First-principles data

Within r2SCAN, Ga3Ti in Pm-3m (in the unit cell of ScGa3) (remark: without LO-TO splitting) is found to have a highest zone-center phonon frequency of 203 cm-1.
Within PBE, Cu10LaSr in P6/mmm is found to have a volume of 16.2 Å³/atom.
A free-standing 2D crystal of Br4HgZn was studied in PBEsol, where its mean electron effective mass equals 0.43 m_e.
NbO6Sr2Ti in P4/mmm ((110)-plane biaxial strain: -1.6%) was studied in PET-OMat-S (machine-learned potential), where its volume equals 12.7 Å³/atom.
Al2InN3 in Cm was studied in PBEsol, where its volume equals 12.0 Å³/atom.
Within PBE, AuAgCd2 in Fm-3m (on the lattice of AuAgZn2) is found to have a density of states within about 0.2 eV of the Fermi level of 0.223 states/eV per atom and a mean Fermi velocity of 15.32 10⁵ m/s.
Within PBE, AsGa4 in P-43m is found to have a density of states within about 0.2 eV of the Fermi level of 0.381 states/eV per atom.
stishovite (SiO2) in P42/mnm was studied in LDA (remark: doubtful: it includes the strain energy of another functional's geometry), where its energy relative to the P6222 structure equals -106.0 meV/atom.